Q: What does transition-state theory on r2SCAN-D4//PBE0-D3(BJ) with Lindemann falloff give for the gas-phase reaction SiI3N(CH3)2 → SiIN(CH3)2 + I2 (remark: the same calculation in ωB97M-V missed its lab check on main-group rates; the saddle lies below the separated products; the program warned about an electronic state)?
A: The base-10 logarithm of the reaction rate constant in s⁻¹ at 300 °C in N2 at 100 Pa is -8.1.

Task: estimate the r2SCAN with spin–orbit coupling result for Li4Sr3Sb4 [Immm] (r2SCAN-relaxed structure, a < b < c) (remark: without dispersion, so weakly bound layers or chains may lie too far apart).
Answer: average Fermi velocity 3.51 ×10⁵ m/s

Q: What does HSE06-D3(BJ)//r2SCAN+rVV10 give for the reaction O-H* + SiMe3(OMe) → O-SiMe2(OMe)* + CH4 (first ligand exchange) on a-SiO2 surface, OH coverage 4.1 nm⁻² (slab model with a 1.45 nm² lateral cell) (remark: not checked against measurements; one patch of a glass that a learned potential made; the reference surface relaxed to a lower form)?
A: The adsorption energy prior to reaction, negative for binding is -1.11 eV, the energy of the separated products relative to the separated reactants is -1.63 eV, the reaction energy at the most stable site found, from separated reactants to separated products is -2.10 eV, the ΔE_rxn from the separated reactants to the adsorbed products, prior to desorption is -1.91 eV and the energy needed to release the adsorbed product into the gas phase is 0.28 eV.

Q: What does HSE06 on r2SCAN geometries give for a Ga atom (bonded to 5 O; to 4 O without the defect; 3.45 Å from the defect) at an O vacancy holding one H (charge +1; as H on metal; the missing O was bonded to 2 In and 1 Zn; nearest metals In at 2.0 Å, Zn at 2.1 Å, In at 2.1 Å, Ga at 3.5 Å and In at 3.5 Å) in amorphous phase of In-Ga-Zn-O with 4:2:3 cation stoichiometry (remark: such values missed their lab check; a learned potential made the glass; the sign means little, as η is near 1)?
A: The ⁷¹Ga quadrupole coupling constant (C_Q) is 18.1 MHz.

Task: estimate the r2SCAN+rVV10 result for tetragonal (P42/nmc) ZrO2 with Gd on 12.5% of the cation sites and F on 6.25% of the anion sites (stress-free, one quasi-random Zr28Gd4O60F4 cell).
Answer: average Bader charge per Gd atom 2.23 e, average Bader charge per Zr atom 2.70 e, average Bader charge per O atom -1.35 e and average Bader charge per F atom -0.81 e

Q: What does B2GP-PLYP-D3(BJ)//ωB97X-D3(BJ) give for the gas-phase dissociative ionization e⁻ + Ge2 → Ge⁺ + Ge + 2 e⁻ (parent molecule: digermanium) (remark: not checked against measurements; an atom's spin-orbit lowering may be too small)?
A: The thermochemical threshold E_th(0 K) is 10.53 eV.

Q: What does LAK on r2SCAN geometries give for a Ga atom (bonded to 4 O; to 5 O without the defect; 2.50 Å from the defect) at an O vacancy holding one H (charge -1; as H on metal; the missing O was bonded to 2 In and 2 Ga; nearest metals Ga at 2.0 Å, In at 2.2 Å, In at 2.4 Å, Ga at 2.5 Å and Ga at 3.3 Å) in a-InGaO (In:Ga = 3:1) (remark: such values missed their lab check; a learned potential made the glass; it may ionize in a larger cell; metals trap two of the electrons, and in HSE06 such forms are almost never as stable as charge +1; includes a lasting rearrangement of the glass)?
A: The ⁷¹Ga quadrupole coupling constant (C_Q) is -12.1 MHz.

Q: What does transition-state theory on PBE0-D3(BJ) give for the gas-phase reaction P(OMe)3 + H2O → P(OH)(OMe)2 + MeOH (remark: not checked against measurements; the barrier from the reactants' complex may be much higher)?
A: The decadic logarithm of the rate per molecule (s⁻¹) at T = 200 °C with 100 Pa of the co-reactant is -15.0, the decadic logarithm of the rate per molecule (s⁻¹) at T = 300 °C with 100 Pa of the co-reactant is -12.0 and the decadic logarithm of the rate per molecule (s⁻¹) at T = 400 °C with 100 Pa of the co-reactant is -9.9.